[LDA (VWN)] HfCu₅Al₄ (space group No. 123): density of states within about 0.2 eV of the Fermi level = 0.365 states/eV per atom
[DFT-PBEsol] Sc₃Pd₂Ga₃Si (space group No. 189) (remark: without LO-TO splitting): highest zone-center phonon = 296 cm-1
[DFT-r2SCAN] rutile-type ruthenium oxide, -1.5% biaxial strain in the (110) plane (remark: without LO-TO splitting): highest zone-center phonon = 749 cm-1 [expt.: unstrained RuO2 (rutile, P42/mnm): highest zone-centre phonon 716 cm⁻¹ (single crystal, B2g, highest of Raman-active modes only, Raman scattering)]
[DFT-PBEsol] gamma-CuTi-type TiAg, +2.4% uniaxial strain along [110], other dimensions held: theoretical band gap = 0.00 eV